Calculated properties

We ran r2SCAN on Cu2InGaSe2O2 in Fmm2, #42 (remark: without LO-TO splitting) and found that its highest optical phonon frequency at Γ is 514 cm^-1. We ran PBEsol on InGaAsBi in P-4m2, #115 (remark: without LO-TO splitting) and found that its highest optical phonon frequency at Γ is 221 cm^-1. We ran SevenNet-0 (machine-learned potential) on B19 NbPt (uniaxial [001] strain of +1.6%) (remark: without LO-TO splitting) and found that its highest optical phonon frequency at Γ is 185 cm^-1. When MgZnP in C2/m, #12 is calculated with r2SCAN (remark: without LO-TO splitting), the highest optical phonon frequency at Γ is 339 cm^-1. We ran r2SCAN on ordered In0.6Ga0.4N in I-4m2, #119 (remark: without LO-TO splitting) and found that its highest optical phonon frequency at Γ is 647 cm^-1. We ran MACE-MPA-0+D3(BJ) (machine-learned potential) on InGaTe3 in P2_1/m, #11 (remark: without LO-TO splitting) and found that its highest optical phonon frequency at Γ is 214 cm^-1. We ran HSE06 on Ba2LaRuO6 in P-1 (-0.5% biaxial strain in the (100) plane) (remark: not the ground state; without LO-TO splitting) and found that its highest optical phonon frequency at Γ is 764 cm^-1. We ran PBEsol on TiZn2 in P-62m, #189 (remark: without LO-TO splitting) and found that its highest optical phonon frequency at Γ is 271 cm^-1. We ran rVV10 on CaAgSeCl in R-3m (remark: without LO-TO splitting) and found that its highest optical phonon frequency at Γ is 243 cm^-1. When LaLuO3 (lanthanum lutetium oxide) in Pnma, #62 (biaxially strained by +2% in the (001) plane, cell otherwise fixed) is calculated with r2SCAN (remark: without LO-TO splitting), the highest optical phonon frequency at Γ is 598 cm^-1. We ran r2SCAN+D3(BJ) on ordered Ga0.875Al0.125S in P3m1, #156 (uniaxial [11-20] strain of +1%) (remark: without LO-TO splitting) and found that its highest optical phonon frequency at Γ is 463 cm^-1. When LaLu3O6 in Pmn21 (-1% biaxial strain in the (100) plane) is calculated with r2SCAN (remark: without LO-TO splitting), the highest optical phonon frequency at Γ is 607 cm^-1.